Calculated properties

tetragonal (P42/nmc) HfO2 with Sn on 25% of the cation sites, stress-free, one quasi-random Hf24Sn8O64 cell / r2SCAN+rVV10 (remark: not checked against measurements; the tetragonal cell is distorted, and is tetragonal only on average) / calculated band gap (counting any defect levels): 4.2 eV
monoclinic (P21/c) ZrO2 with Te on 6.25% of the cation sites, stress-free, one quasi-random Zr30Te2O64 cell / DFT-HSE06 (remark: not checked against measurements) / shortest edge of the pseudocubic cell: 5.170 Å / middle edge of the pseudocubic cell: 5.204 Å / longest edge of the pseudocubic cell: 5.349 Å
1 ML H(fcc)/Ru(0001), C atom (in C6H19N2Si, which has no bond to the surface; bonded to 3 H and Si; C-Si 1.87 Å) of reacted SiMe2(NMe2)2 (turned into C6H19N2Si (with H from the slab, with no bond to the surface)), adsorbate coverage of 0.99 per nm² / r2SCAN ΔSCF on r2SCAN+rVV10 geometries (remark: not checked against measurements; other products may be lower; a charge-transfer final state, so the main line may lie higher) / core-level C 1s binding-energy shift (relative to C bonded to 3 H and Si in gaseous SiMe2(NMe2)2, after adding the adsorbate-free surface's work function): 1.75 eV / final-state (screening) part of the C 1s shift (relative to C bonded to 3 H and Si in gaseous SiMe2(NMe2)2, after adding the adsorbate-free surface's work function): -1.28 eV
wurtzite Al0.75Sc0.25N with Hf on 8.33% of the cation sites and C on 8.33% of the anion sites, stress-free, one quasi-random Al32Sc12Hf4C4N44 cell / DFT-PBEsol (remark: the same calculation in r2SCAN+rVV10 missed its lab check) / optical permittivity perpendicular to c: 5.77 / optical permittivity along c: 6.35
diamond cubic Si in Fd-3m, Sb on Si's site next to Zn on Si's site, charge 0, spin 1/2, about Cs symmetry, nucleus: Si with 3 Si at 2.33 to 2.36 Å and 1 Zn at 2.40 Å, with the most spin, mean of 2 alike / DD-PBE0 on HSE06 geometries (remark: probably depends on the cell's size; the isotropic part lacks core polarization) / isotropic ²⁹Si hyperfine coupling a: -44.6 MHz / axial ²⁹Si hyperfine coupling b (A∥ = a + 2b): -18.4 MHz
ferroelectric orthorhombic HfO2, copper at the hafnium position (Cu_Hf) / DFT-HSE06 (remark: this charge state isn't settled) / distance from the Cu atom to its nearest neighbour, O (charge +5): 1.77 Å / displacement of the Cu atom from the lattice site (charge +5): 1.07 Å
the reaction Mo((CH3)3CN)(NH)* → Mo((CH3)3CN)* + NH* on Mo/N-terminated β-Mo2N(001) / r2SCAN+rVV10//rev-vdW-DF2 (remark: the same calculation in rev-vdW-DF2 missed its lab check; the program warned about an electronic state) / activation barrier from the adsorbed reactant: 1.59 eV
the reaction Ir(CH2CHCH2)* → Ir(CH2CHCH)* + H* on Ir(211) / rev-vdW-DF2 (remark: this method puts whole depositions too far uphill) / reaction energy (each species adsorbed separately): -0.33 eV
S substituting for Mo at the coincidence interface of tetragonal MoSi2(110) with Si-terminated 3C-SiC(111), A = 0.71 nm² per solute, coincidence lattice of 4:9 surface meshes, azimuthal rotation 0.1°, SiC strained by -2% and -2.3% / DFT-r2SCAN (remark: not checked against measurements; an idealized interface, with no sites tried inside the SiC; includes a transfer of charge that parted faces wouldn't have) / free-surface segregation energy from a substitutional site in bulk MoSi2 (negative if bound) (solute on the SiC fracture surface): -6.89 eV
BH2OC(CH3)(CHC(CH3)(O)) surface species on Co(0001) / rev-vdW-DF2 / shortest bond from adsorbate B to surface Co: 2.02 Å / shortest bond from adsorbate H to surface Co: 1.64 Å / shortest bond from adsorbate C to surface Co: 2.01 Å / shortest bond from adsorbate O to surface Co: 2.00 Å / longest B-H bond length within the adsorbate: 1.33 Å / B-O bond length within the adsorbate: 1.44 Å
4H-SiC(0001), with one OH on each top Si atom, HfCl4 adsorbed, 0.98 nm² cell, gas at 10 Pa / transition-state theory on r2SCAN+rVV10 (remark: not checked against measurements; on the hexagonally stacked one of this polytype's two terraces) / log10 of the equilibrium fractional coverage by the intact molecule, ignoring reactions (250 °C): -3.6
the reaction CH3CHCH2* → CH2CHCH2* + H* on Mo(321) / rev-vdW-DF2 / C-H distance in the transition state (breaking bond): 1.48 Å / magnitude of the transition state's imaginary frequency (rigid slab): 831 cm-1 / net Bader charge on the adsorbate in the transition state: -0.67 e / zero-point correction to the forward barrier: -0.10 eV
w-CoO(0001) with a bridging OH density of 5.7 × 10¹⁴ cm⁻² (Co native oxide model), MoCl5 adsorbed, lateral cell area 1.40 nm², under 10 Pa of gas / transition-state theory on rev-vdW-DF2//r2SCAN+rVV10 (remark: not checked against measurements; includes a rearrangement of the surface; this method nearly closes the oxide's gap) / log10 of the equilibrium fractional coverage by the intact molecule, ignoring reactions (250 °C): 0.0
hydroxylated (101) face of α-cristobalite SiO2 with 4.9 OH nm⁻² present as single silanols, band of the O-H stretch of OH bonded to Si (2 modes per cell) at the reacting site before the step O-H* + Ru(EtCp)(dmpd) → O-Ru(EtCp)* + Hdmpd (dmpd = 2,4-dimethylpentadienyl), cell area 1.6 nm² / rev-vdW-DF2 (remark: such values missed their lab check in r2SCAN+rVV10) / harmonic wavenumber (intensity-weighted mean): 3622 cm-1
amorphous InGaZnO4 surface at a coverage of 6.9 OH per nm², Cl atom (bonded to In; accepting an H bond from O; one of 2 alike) of intact adsorbed InCl3, adsorbate coverage of 0.86 per nm² / r2SCAN ΔSCF on r2SCAN+rVV10 geometries (remark: its lab check passed, but had no case like this; one small patch, and a learned potential made the glass; the surface is metastable, as it has a lower form; partly dissociated, with a bond stretched by over 18%; a bond of the surface opens) / core-level Cl 2p3/2 binding energy (from the vacuum level of the adsorbate-free surface, calibrated to one measured line): 203.61 eV
alpha-Al2O3, carbon–oxygen complex (C_Al–O_i), charge 0, spin 1/2, about C1 symmetry, nucleus: O with 3 Al at 1.82 to 1.88 Å and 1 O at 1.84 Å, with the most spin / DD-PBE0 on HSE06 geometries (remark: this charge is never the stable one) / isotropic ¹⁷O hyperfine coupling a: -111 MHz / axial ¹⁷O hyperfine coupling b (A∥ = a + 2b): -106 MHz / quadrupole coupling eQVzz/h of ¹⁷O: -8.41 MHz / net spin on the atom (in its Voronoi cell): 0.614 electrons
Pca2_1 Hf0.5Zr0.5O2 (010) slab in vacuum (6 cation layers), P ∥ c, alternating Hf/Zr planes, ε_biaxial = +1.5%, clean / r2SCAN+rVV10 (remark: not checked against measurements; it may have no barrier to the lower form; only metastable) / polar displacement in the film's middle as a share of the bulk's (along the bulk's direction): 115 % / polar displacement of the cations relative to the anions in the film's middle (in-plane magnitude): 0.316 Å / polar displacement of the cations relative to the anions in the film's middle (out-of-plane magnitude): 0.000 Å
amorphous indium gallium zinc oxide with an atomic ratio of In:Ga:Zn = 1:1:2, O atom (bonded to 1 In and 3 Zn; 3.68 Å from the defect) at an O vacancy (charge +2; the missing O was bonded to 1 In, 1 Ga and 2 Zn; nearest metals Zn at 1.8 Å, In at 2.3 Å, Zn at 2.5 Å, Zn at 3.0 Å and Ga at 3.1 Å) / HSE06 on r2SCAN geometries (remark: such values missed their lab check; a learned potential made the glass; includes a lasting rearrangement of the glass) / quadrupole coupling C_Q of ¹⁷O: 2.31 MHz
dissociative electron ionisation of isolated Cu(NH2)2 (products: Cu(NH2), NH2⁺, 2 e⁻) / PBE0-D3(BJ)//ωB97X-D3(BJ) (remark: not checked against measurements; the double hybrid and the other functionals disagree) / thermochemical threshold energy at 0 K: 13.89 eV
Rh_2/NH-TiN(111) (full NH layer on the next N sites) / r2SCAN+rVV10 (remark: an idealized termination; this method missed its lab check; reactions weren't searched for, so a lower one may exist) / energy of a form that breaks surface bonds, relative to the lowest intact form: -2.12 eV
Ni3Si in Pm-3m, no. 221, Si-rich by 0.2 at.% / r2SCAN + transition-state theory with r2SCAN vibrations (remark: this method missed its lab check on diffusion in compounds; uses lower magnetic states in which it wasn't relaxed) / Arrhenius activation energy at 300 °C of the net-transport (not tracer) diffusivity of whole formula units: 2.25 eV / log10 of the net-transport (not tracer) diffusivity of whole formula units in cm²/s at 100 °C: -33.3 / log10 of the net-transport (not tracer) diffusivity of whole formula units in cm²/s at 300 °C: -22.6 / log10 of the net-transport (not tracer) diffusivity of whole formula units in cm²/s at 400 °C: -19.7 / prefactor of the net-transport (not tracer) diffusivity of whole formula units: 0.002 cm²/s / activation volume of the net-transport (not tracer) diffusivity of whole formula units: 0.84 atomic volumes
AlHFCl⁻(g) → AlFCl⁻(g) + H(g) / ωB97M-V//ωB97X-D3(BJ) (remark: not checked against measurements) / dissociation energy at 0 K: 1.99 eV
Sr2Pd in Pnma, axes b < a < c / DFT-r2SCAN / lattice constant a: 8.328 Å / lattice constant b: 4.812 Å / lattice constant c: 9.808 Å
CF3SO3H → SO2(OH) + CF3 (gas phase), parent molecule: trifluoromethanesulfonic acid / CCSD(T)//ωB97X-D3(BJ) (remark: not checked against measurements) / bond dissociation energy at 0 K: 2.95 eV